Simulation summary

- intermetallic TaPtZn2 (space group P4mm, tetragonal): GGA-PBEsol density of electronic states g(E) within roughly 0.4 eV on either side of the Fermi level 0.364 states/eV per atom
- intermetallic Hf2IrAl3 (space group R-3m, rhombohedral), neutral point defect V_{Hf}, simulation box of 24 atoms: rSCAN density of electronic states g(E) within roughly 0.4 eV on either side of the Fermi level 0.598 states/eV per atom
- intermetallic YRuGa (space group P-6m2, hexagonal), neutral point defect Y_{Ga}, simulation box of 36 atoms: HSE density of electronic states g(E) within roughly 0.4 eV on either side of the Fermi level 0.496 states/eV per atom
- BaPdSiGe2 (space group I4mm, tetragonal), point defect In_{Ge}, 1 in every 10 substituted: HSE density of electronic states g(E) within roughly 0.4 eV on either side of the Fermi level 0.305 states/eV per atom
- Sc6Bi2SbSe3 (space group C2/m, monoclinic): DFT-LDA density of electronic states g(E) within roughly 0.4 eV on either side of the Fermi level 0.492 states/eV per atom, mixing enthalpy with respect to R-3m Sc2BiSe and R-3m Sc2SbSe 1.624 meV/atom
- ZnIn5Te8 (zinc indium telluride) (space group C2, monoclinic), neutral point defect V_{In} (site 2 of 4), simulation box of 28 atoms: r²SCAN density of electronic states g(E) within roughly 0.4 eV on either side of the Fermi level 0.285 states/eV per atom
- Y4HfC5 (yttrium hafnium carbide) (space group I4/m, tetragonal): GAM density of electronic states g(E) within roughly 0.4 eV on either side of the Fermi level 0.683 states/eV per atom
- Ti2IrRhNi2Al2 (space group P-4m2), neutral Ti-on-Al antisite, 32-atom cell: v2-sregTM density of electronic states g(E) within roughly 0.4 eV on either side of the Fermi level 0.800 states/eV per atom
- LaZn2GeC (space group Cmcm, orthorhombic): GGA-PBEsol density of electronic states g(E) within roughly 0.4 eV on either side of the Fermi level 0.389 states/eV per atom
- Ta9AsTe17 (space group Cm, monoclinic): HSE06+D3(BJ) density of electronic states g(E) within roughly 0.4 eV on either side of the Fermi level 0.300 states/eV per atom
- Nb2AlSb3 (niobium aluminum antimonide) (space group P-4m2, tetragonal), neutral point defect Sb_{i}, simulation box of 24 atoms: r²SCAN+SOC density of electronic states g(E) within roughly 0.4 eV on either side of the Fermi level 0.355 states/eV per atom
- Ba3Fe2SnO9 (barium iron tin oxide) (space group P4/mmm, tetragonal), point defect Zn_{Fe}, 1 in every 4 substituted: DFT-LDA density of electronic states g(E) within roughly 0.4 eV on either side of the Fermi level 0.265 states/eV per atom, net spin magnetic moment per cell 10.03 μ_B, maximum atom-resolved spin moment 2.741 μ_B
- SrAlO3 (strontium aluminum oxide) (space group Pm-3m, cubic): r²SCAN density of electronic states g(E) within roughly 0.4 eV on either side of the Fermi level 0.713 states/eV per atom, G_VRH 83.51 GPa, E_VRH 215.1 GPa, stiffness matrix element C11 288.1 GPa, stiffness matrix element C12 109.2 GPa, stiffness matrix element C44 79.77 GPa
- Sr2Pd3AlSi4 (space group C222): HSE density of electronic states g(E) within roughly 0.4 eV on either side of the Fermi level 0.304 states/eV per atom
- LaPt2B (lanthanum platinum boride) (space group P3212, trigonal): TM density of electronic states g(E) within roughly 0.4 eV on either side of the Fermi level 0.324 states/eV per atom
- intermetallic Fe5Sn (space group P2/m, monoclinic): v2-sregTM density of electronic states g(E) within roughly 0.4 eV on either side of the Fermi level 0.788 states/eV per atom, spin polarisation in the vicinity of the Fermi level -27.86 %, maximum atom-resolved spin moment 2.509 μ_B
- WIr2Rh (space group Amm2), neutral Ir vacancy (site 3 of 3), 32-atom cell: HISS density of electronic states g(E) within roughly 0.4 eV on either side of the Fermi level 0.428 states/eV per atom
- intermetallic Ti2Cu3Al (space group P63/mmc, hexagonal), neutral point defect V_{Al}, simulation box of 36 atoms: r²SCAN density of electronic states g(E) within roughly 0.4 eV on either side of the Fermi level 0.667 states/eV per atom, spin polarisation in the vicinity of the Fermi level 14.87 %, maximum atom-resolved spin moment 1.255 μ_B
- intermetallic Ca3Au2Ga7 (space group C2/m, monoclinic), point defect Hf_{Ca} (16-fold site), 1 in every 9 substituted: HSE12 density of electronic states g(E) within roughly 0.4 eV on either side of the Fermi level 0.264 states/eV per atom
- intermetallic Mg3WPt12 (space group P4/mmm, tetragonal), point defect Ca_{Mg} (site 1 of 2), 1 in every 6 substituted: WC density of electronic states g(E) within roughly 0.4 eV on either side of the Fermi level 0.685 states/eV per atom
- Sc6Ga2O (scandium gallium oxide) (space group Fm-3m, cubic), neutral point defect V_{O}, simulation box of 36 atoms: GGA-PBEsol density of electronic states g(E) within roughly 0.4 eV on either side of the Fermi level 0.981 states/eV per atom
- PtPdSi (platinum palladium silicide) (space group Pnma, orthorhombic): r²SCAN density of electronic states g(E) within roughly 0.4 eV on either side of the Fermi level 0.179 states/eV per atom
- intermetallic SrPd2Ga (space group R-3m, rhombohedral), neutral point defect V_{Sr} (16-fold site), simulation box of 48 atoms: HISS density of electronic states g(E) within roughly 0.4 eV on either side of the Fermi level 0.334 states/eV per atom
- intermetallic RuPt2Ni2Al5 (space group P4mm, tetragonal): r²SCAN+rVV10 density of electronic states g(E) within roughly 0.4 eV on either side of the Fermi level 0.370 states/eV per atom